compound	system	functional	remark	result
the reaction CH4* → CH3* + H* on W(110)	-	harmonic transition-state theory on RPBE//rev-vdW-DF2	-	lg(k_fwd/s⁻¹) at 200 °C 1.7; lg(k_fwd/s⁻¹) at 300 °C 3.3; lg(k_fwd/s⁻¹) at 400 °C 4.4; log10 of the backward rate constant in site⁻¹ s⁻¹ at 300 °C and unit coverages 2.0; log10 of the reactive sticking probability at 300 °C -9.7
the reaction Mo(NH3)Cl3* → Mo(NH2)Cl3* + H* on Mo/N-terminated β-Mo2N(001)	-	harmonic transition-state theory on rev-vdW-DF2	this method missed its lab check on barriers	lg(k_fwd/s⁻¹) at 200 °C 4.8; lg(k_fwd/s⁻¹) at 300 °C 6.0; lg(k_fwd/s⁻¹) at 400 °C 7.0; log10 of the backward rate constant in site⁻¹ s⁻¹ at 300 °C and unit coverages -1.5
CH3NH2(ads) → CH2NH2(ads) + H(ads) on Ni-terminated δ-Ni2Si(100) (axes b < a < c)	-	harmonic transition-state theory on RPBE//rev-vdW-DF2	-	lg(k_fwd/s⁻¹) at 200 °C 0.3; lg(k_fwd/s⁻¹) at 300 °C 2.4; lg(k_fwd/s⁻¹) at 400 °C 3.8; log10 of the backward rate constant in site⁻¹ s⁻¹ at 300 °C and unit coverages 8.8; log10 of the reactive sticking probability at 300 °C -7.2
the reaction CH2NCH* → CH2NC* + H* on Ni/Si-terminated NiSi(111)	-	harmonic transition-state theory on optB88-vdW//rev-vdW-DF2	the same calculation in rev-vdW-DF2 missed its lab check on barriers	lg(k_fwd/s⁻¹) at 200 °C 2.3; lg(k_fwd/s⁻¹) at 300 °C 4.2; lg(k_fwd/s⁻¹) at 400 °C 5.6; log10 of the backward rate constant in site⁻¹ s⁻¹ at 300 °C and unit coverages 4.4
decomposition of adsorbed CH2CO to adsorbed CH2 and adsorbed CO on the Pt(111) surface	-	harmonic transition-state theory on r²SCAN+rVV10//rev-vdW-DF2	the same calculation in rev-vdW-DF2 missed its lab check on barriers	lg(k_fwd/s⁻¹) at 200 °C 3.9; lg(k_fwd/s⁻¹) at 300 °C 5.6; lg(k_fwd/s⁻¹) at 400 °C 6.9; log10 of the backward rate constant in site⁻¹ s⁻¹ at 300 °C and unit coverages 0.2; log10 of the reactive sticking probability at 300 °C 0.0
reaction CH2CC* + O* → CHCC* + OH* on the Mo(321) surface	-	harmonic transition-state theory on optB88-vdW//rev-vdW-DF2	the same calculation in rev-vdW-DF2 missed its lab check on barriers	log10 of the site-normalized forward rate constant in s⁻¹ at unit coverages, 200 °C -2.0; log10 of the site-normalized forward rate constant in s⁻¹ at unit coverages, 300 °C 0.6; log10 of the site-normalized forward rate constant in s⁻¹ at unit coverages, 400 °C 2.4; log10 of the backward rate constant in site⁻¹ s⁻¹ at 300 °C and unit coverages 2.6
splitting of chemisorbed Ru(OH) into a ruthenium adatom and adsorbed OH on Ru(0001)	-	harmonic transition-state theory on rev-vdW-DF2	this method missed its lab check on barriers	lg(k_fwd/s⁻¹) at 200 °C 3.3; lg(k_fwd/s⁻¹) at 300 °C 4.9; lg(k_fwd/s⁻¹) at 400 °C 5.9; log10 of the backward rate constant in site⁻¹ s⁻¹ at 300 °C and unit coverages 8.8
the reaction CH2CN* → CHCN* + H* on Cu(111)	-	harmonic transition-state theory on RPBE//rev-vdW-DF2	-	lg(k_fwd/s⁻¹) at 200 °C -3.0; lg(k_fwd/s⁻¹) at 300 °C -0.2; lg(k_fwd/s⁻¹) at 400 °C 1.7; log10 of the backward rate constant in site⁻¹ s⁻¹ at 300 °C and unit coverages 6.6
reaction Ta(HN(CH3)2)(N(CH3)2)(NH2)* → Ta(N(CH3)2)(NH2)* + HN(CH3)2* on N-terminated ε-TaN(10-11)	-	harmonic transition-state theory on r²SCAN+rVV10//rev-vdW-DF2	the same calculation in rev-vdW-DF2 missed its lab check on barriers	lg(k_fwd/s⁻¹) at 200 °C 6.2; lg(k_fwd/s⁻¹) at 300 °C 7.6; lg(k_fwd/s⁻¹) at 400 °C 8.7; log10 of the backward rate constant in site⁻¹ s⁻¹ at 300 °C and unit coverages 1.5
Ti(CH3)Cl3* → TiCl3* + CH3* on N/Ti-terminated TiN(100)	-	harmonic transition-state theory on optB88-vdW//rev-vdW-DF2	the same calculation in rev-vdW-DF2 missed its lab check on barriers	lg(k_fwd/s⁻¹) at 200 °C -2.2; lg(k_fwd/s⁻¹) at 300 °C 0.6; lg(k_fwd/s⁻¹) at 400 °C 2.5; log10 of the backward rate constant in site⁻¹ s⁻¹ at 300 °C and unit coverages 7.2; log10 of the reactive sticking probability at 300 °C 0.0
the reaction Si2Cl6* → SiCl2SiCl3* + Cl* on Si-terminated NiSi2(111)	-	harmonic transition-state theory on RPBE//rev-vdW-DF2	the reactant is unbound in this method, so this means little	lg(k_fwd/s⁻¹) at 200 °C 0.7; lg(k_fwd/s⁻¹) at 300 °C 2.8; lg(k_fwd/s⁻¹) at 400 °C 4.2
SiH2Cl2* dissociation to SiHCl2* + H* at the (211) surface of rhodium	-	harmonic transition-state theory on optB88-vdW//rev-vdW-DF2	the same calculation in rev-vdW-DF2 missed its lab check on barriers; it probably has a faster way to split; the saddle is mainly another motion than the bond's breaking; further bonds break past the saddle	lg(k_fwd/s⁻¹) at 200 °C 11.9; lg(k_fwd/s⁻¹) at 300 °C 12.1; lg(k_fwd/s⁻¹) at 400 °C 12.2; log10 of the backward rate constant in site⁻¹ s⁻¹ at 300 °C and unit coverages -2.1; log10 of the reactive sticking probability at 300 °C 0.0
dissociation of cyclo[C(CH2CH3)CH2CH2CH2CH]* into cyclo[C(CH2CH3)CH2CH2CHCH]* and H* on the Si-terminated IrSi(011) surface (axes b < a < c)	-	harmonic transition-state theory on r²SCAN+rVV10//rev-vdW-DF2	the same calculation in rev-vdW-DF2 missed its lab check on barriers	lg(k_fwd/s⁻¹) at 200 °C 6.7; lg(k_fwd/s⁻¹) at 300 °C 7.9; lg(k_fwd/s⁻¹) at 400 °C 8.7; log10 of the backward rate constant in site⁻¹ s⁻¹ at 300 °C and unit coverages 2.6; log10 of the reactive sticking probability at 300 °C 0.0
reaction TiCpCl3* → TiCl3* + (Cp)* on Al-terminated γ-TiAl(110)	-	harmonic transition-state theory on rev-vdW-DF2	this method missed its lab check on barriers; DFT didn't follow the whole path; the saddle is mainly another motion than the bond's breaking	lg(k_fwd/s⁻¹) at 200 °C 2.4; lg(k_fwd/s⁻¹) at 300 °C 4.0; lg(k_fwd/s⁻¹) at 400 °C 5.2; log10 of the backward rate constant in site⁻¹ s⁻¹ at 300 °C and unit coverages 0.7; log10 of the reactive sticking probability at 300 °C -5.0
the reaction SiClI2* → SiI2* + Cl* on Si-terminated ZrSi2(021) (axes c < a < b)	-	harmonic transition-state theory on r²SCAN+rVV10//rev-vdW-DF2	the same calculation in rev-vdW-DF2 missed its lab check on barriers; the saddle has no imaginary mode on a rigid slab; the surface itself rearranges; the saddle is mainly another motion than the bond's breaking	lg(k_fwd/s⁻¹) at 200 °C 7.0; lg(k_fwd/s⁻¹) at 300 °C 7.9; lg(k_fwd/s⁻¹) at 400 °C 8.5; log10 of the backward rate constant in site⁻¹ s⁻¹ at 300 °C and unit coverages 1.3
RhH(PF3)2_ad → Rh(PF3)2_ad + H_ad on RhSi(011) (MnP-type, Si-terminated, axes b < a < c)	-	harmonic transition-state theory on rev-vdW-DF2	this method missed its lab check on barriers	lg(k_fwd/s⁻¹) at 200 °C 9.5; lg(k_fwd/s⁻¹) at 300 °C 10.2; lg(k_fwd/s⁻¹) at 400 °C 10.7; log10 of the backward rate constant in site⁻¹ s⁻¹ at 300 °C and unit coverages 9.2
Al(CH3)ClI* → AlClI* + CH3* on Al/Sc-terminated Al3Sc(111)	-	harmonic transition-state theory on optB88-vdW//rev-vdW-DF2	the same calculation in rev-vdW-DF2 missed its lab check on barriers	lg(k_fwd/s⁻¹) at 200 °C 1.4; lg(k_fwd/s⁻¹) at 300 °C 3.3; lg(k_fwd/s⁻¹) at 400 °C 4.6; log10 of the backward rate constant in site⁻¹ s⁻¹ at 300 °C and unit coverages 7.8; log10 of the reactive sticking probability at 300 °C 0.0
reaction CH2CCCH2CHC* + O* → CH2CCCHCHC* + OH* on the Ir(211) surface	-	harmonic transition-state theory on RPBE//rev-vdW-DF2	-	log10 of the site-normalized forward rate constant in s⁻¹ at unit coverages, 200 °C -3.5; log10 of the site-normalized forward rate constant in s⁻¹ at unit coverages, 300 °C -0.7; log10 of the site-normalized forward rate constant in s⁻¹ at unit coverages, 400 °C 1.3; log10 of the backward rate constant in site⁻¹ s⁻¹ at 300 °C and unit coverages 0.7
SiHOC(CH3)(CHC(CH3)(O))_ad → acac_ad + SiH_ad on RuSi(110) (CsCl prototype, Ru/Si termination)	acac: acetylacetonate	harmonic transition-state theory on RPBE//rev-vdW-DF2	close to its periodic image, so may depend on the cell's size	lg(k_fwd/s⁻¹) at 200 °C 1.9; lg(k_fwd/s⁻¹) at 300 °C 3.8; lg(k_fwd/s⁻¹) at 400 °C 5.2; log10 of the backward rate constant in site⁻¹ s⁻¹ at 300 °C and unit coverages 6.2
reaction Ti(CH3)2Cp2* → Ti(CH2)(CH3)Cp2* + H* on Si-terminated C54-TiSi2(111)	-	harmonic transition-state theory on r²SCAN+rVV10//rev-vdW-DF2	the same calculation in rev-vdW-DF2 missed its lab check on barriers	lg(k_fwd/s⁻¹) at 200 °C 8.0; lg(k_fwd/s⁻¹) at 300 °C 8.7; lg(k_fwd/s⁻¹) at 400 °C 9.2; log10 of the backward rate constant in site⁻¹ s⁻¹ at 300 °C and unit coverages 3.8; log10 of the reactive sticking probability at 300 °C -2.9
the reaction Ni(CH3CH(CH2)CH3)Cl* + H* → NiCl* + CH3CH(CH3)CH3* on Al/Ni-terminated NiAl(110)	-	harmonic transition-state theory on r²SCAN+rVV10//rev-vdW-DF2	the same calculation in rev-vdW-DF2 missed its lab check on barriers	log10 of the site-normalized forward rate constant in s⁻¹ at unit coverages, 200 °C 7.8; log10 of the site-normalized forward rate constant in s⁻¹ at unit coverages, 300 °C 8.7; log10 of the site-normalized forward rate constant in s⁻¹ at unit coverages, 400 °C 9.4; log10 of the backward rate constant in site⁻¹ s⁻¹ at 300 °C and unit coverages 8.6
detachment of CH3N(CH3)CH2C(CH3)O from the Ni adatom of Ni(CH3N(CH3)CH2C(CH3)O)* on Ni(111), with CH3N(CH3)CH2C(CH3)O remaining on the surface	-	harmonic transition-state theory on optB88-vdW//rev-vdW-DF2	the same calculation in rev-vdW-DF2 missed its lab check on barriers; close to its periodic image, so may depend on the cell's size	lg(k_fwd/s⁻¹) at 200 °C 3.4; lg(k_fwd/s⁻¹) at 300 °C 4.7; lg(k_fwd/s⁻¹) at 400 °C 5.6; log10 of the backward rate constant in site⁻¹ s⁻¹ at 300 °C and unit coverages 9.8
elementary step SiBr3CH3* + * → SiBr3* + CH3* on tetragonal MoSi2(112) with Si termination	-	harmonic transition-state theory on rev-vdW-DF2	this method missed its lab check on barriers	lg(k_fwd/s⁻¹) at 200 °C -2.7; lg(k_fwd/s⁻¹) at 300 °C 0.1; lg(k_fwd/s⁻¹) at 400 °C 2.1; log10 of the backward rate constant in site⁻¹ s⁻¹ at 300 °C and unit coverages -10.3; log10 of the reactive sticking probability at 300 °C -12.5
*TaBr5 + *AlI3 → *AlBrI3 + *TaBr4 on Al-terminated Al3Ta(110)	-	harmonic transition-state theory on rev-vdW-DF2	this method missed its lab check on barriers; further bonds break past the saddle	log10 of the site-normalized forward rate constant in s⁻¹ at unit coverages, 200 °C 5.3; log10 of the site-normalized forward rate constant in s⁻¹ at unit coverages, 300 °C 6.5; log10 of the site-normalized forward rate constant in s⁻¹ at unit coverages, 400 °C 7.4